Crystal	Symmetry	System	Functional	Remark	Result
cubic Mo<sub>3</sub>Si	Pm-3n, #223	Cr<sub>3</sub>Si-type phase, under pure shear stress on (001) along [110]	DFT-PBEsol	the same calculation in r2SCAN missed its lab check	theoretical strength in shear τ<sub>th</sub> (first local maximum of the Cauchy stress) 22.5 GPa
trigonal ZrS<sub>2</sub>	P-3m1, #164	1T polytype, shearing of (0001) planes in the [-1100] direction, other stresses allowed to relax	rev-vdW-DF2	the same calculation in r2SCAN+rVV10 missed its lab check; the indices depend on the axes' setting, which may be turned 180° about c from the usual one	theoretical strength in shear τ<sub>th</sub> (first local maximum of the Cauchy stress) 0.90 GPa
cubic CuPd	Pm-3m, #221	under (110)[1-11] shear, all other stress components relaxed	DFT-PBEsol	the same calculation in r2SCAN missed its lab check; so low a stress is rough, and there may be a later peak; in r2SCAN an instability sets in before the peak	theoretical strength in shear τ<sub>th</sub> (first local maximum of the Cauchy stress) 1.29 GPa
cubic BeSe	F-43m, #216	under (111)[1-10] shear, all other stress components relaxed	RPBE	the same calculation in r2SCAN missed its lab check	theoretical strength in shear τ<sub>th</sub> (first local maximum of the Cauchy stress) 9.64 GPa
Si	Fd-3m, #227	ordered alloy with Te substituting for 1 of 16 Si atoms, electrically neutral R3m cell of Si<sub>15</sub>Te, shear loading along [11-2] on (111), fully relaxed apart from the imposed shear	DFT-PBEsol	not checked against measurements; another distortion may set in much earlier; the structure may change to another form before the highest stress; the cell distorts with no load, and only one orientation of that was followed; a metastable form, as the cell has a lower one with no load; earlier instabilities weren't tested; the guest probably rearranges at a first, lower peak	ideal shear strength (a later, higher peak of the true stress) 4.93 GPa
AlP	F-43m	in shear on (111) along [11-2], other stresses relaxed	RPBE	the same calculation in r2SCAN missed its lab check; another distortion may set in much earlier	theoretical strength in shear τ<sub>th</sub> (first local maximum of the Cauchy stress) 6.73 GPa
cubic ZnS	F-43m, #216	under (111)[11-2] shear, all other stress components relaxed	HSE06 on r²SCAN geometries	the same calculation in r2SCAN missed its lab check; another distortion may set in much earlier	ideal shear strength (estimated at the r2SCAN peak strain) 6.12 GPa
InAs	F-43m	in shear on (111) along [11-2], other stresses relaxed	DFT-r2SCAN	this method missed its lab check	theoretical strength in shear τ<sub>th</sub> (first local maximum of the Cauchy stress) 3.81 GPa; τ<sub>ideal</sub>/G 0.168
BAs	F-43m	under a constant hydrostatic tension of 2 GPa, in shear on (111) along [11-2], other stresses relaxed, stress and strain counted from the hydrostatic state	RPBE	not checked against measurements; another distortion may set in much earlier	theoretical strength in shear τ<sub>th</sub> (first local maximum of the Cauchy stress) 18.0 GPa; engineering shear strain at peak shear stress 42 %
AlN	P63mc	ordered alloy with C on 1 of 8 Al sites, wurtzite structure, neutral Al7CN8 cell of symmetry Cm, in shear on (10-10) along [-12-10], other stresses relaxed	RPBE	not checked against measurements; the cell distorts with no load, and only one orientation of that was followed; earlier instabilities weren't tested	theoretical strength in shear τ<sub>th</sub> (first local maximum of the Cauchy stress) 12.7 GPa; engineering shear strain at peak shear stress 18.8 %; relative change in theoretical shear strength compared with the undoped material -29.6 %
tetragonal TiAl<sub>3</sub>	I4/mmm, #139	D0₂₂, (001)[010] shear, other stress components relaxed	DFT-PBEsol	the same calculation in r2SCAN missed its lab check	theoretical strength in shear τ<sub>th</sub> (first local maximum of the Cauchy stress) 15.8 GPa
tetragonal Mo<sub>5</sub>Si<sub>3</sub>	I4/mcm, #140	W<sub>5</sub>Si<sub>3</sub>-type phase, under pure shear stress on (110) along [001]	DFT-r2SCAN	this method missed its lab check	theoretical strength in shear τ<sub>th</sub> (first local maximum of the Cauchy stress) 17.6 GPa; τ<sub>ideal</sub>/G 0.154
cubic ZrN	Fm-3m, #225	sheared along [1-10] on the (110) plane with hydrostatic pressure held at 4 GPa, remaining stresses relaxed, stress and strain referenced to the hydrostatically compressed crystal	DFT-PBEsol	not checked against measurements; in r2SCAN an instability sets in before the peak	theoretical strength in shear τ<sub>th</sub> (first local maximum of the Cauchy stress) 30.6 GPa; engineering shear strain at peak shear stress 21 %
cubic HfN	Fm-3m, #225	under (110)[1-10] shear, all other stress components relaxed	RPBE	the same calculation in r2SCAN missed its lab check; in r2SCAN an instability sets in before the peak	theoretical strength in shear τ<sub>th</sub> (first local maximum of the Cauchy stress) 22.2 GPa
cubic Al<sub>3</sub>Sc	Pm-3m, #221	L1₂ structure, shear on (001) along [110], all other stresses relaxed	RPBE	the same calculation in r2SCAN missed its lab check; in r2SCAN an instability sets in before the peak	theoretical strength in shear τ<sub>th</sub> (first local maximum of the Cauchy stress) 10.6 GPa
cubic NiAl	Pm-3m, #221	under (110)[1-10] shear, all other stress components relaxed	DFT-PBEsol	the same calculation in r2SCAN missed its lab check; in r2SCAN an instability sets in before the peak	theoretical strength in shear τ<sub>th</sub> (first local maximum of the Cauchy stress) 20.5 GPa